| formula | case | method | remark | QCC C_Q for In-115 [MHz] | electric-field-gradient (EFG) asymmetry η |
|---|---|---|---|---|---|
| InGaZnO₄ (amorphous, low density, 5.53 g/cm³) | In atom (with a share of the trapped electrons; neighbours O at 2.11, 2.13 and 2.41 Å; nearest metal Zn at 2.61 Å; 4.38 Å from the defect) at interstitial H (charge -1; as a hydroxyl; nearest metals Zn at 2.5 Å, Zn at 2.5 Å, Zn at 2.7 Å, Zn at 3.2 Å and Zn at 3.6 Å) | DFT (r2SCAN) | such values missed their lab check, which had only other elements; a learned potential made the glass; it may ionize in a larger cell; metals trap two of the electrons, and in HSE06 such forms are almost never as stable as charge +1; includes a lasting rearrangement of the glass; the sign means little, as η is near 1 | 409 | 0.97 |